Calculated properties

crystal	space group	theory	theoretical energy gap [eV]
strontium calcium oxide Sr3CaO4	Pm-3m	HSE03	4.57